Within ωB97X-D3(BJ), the WO2(CH3)Cl + Al(CH3)3 → WO2(CH3)2 + Al(CH3)2Cl TS (ligand exchange, gas phase) (on the singlet potential energy surface) is found to have a forming Al–Cl bond length of 4.00 Å and a BO_Mayer(Al–Cl) of the forming bond of 0.00.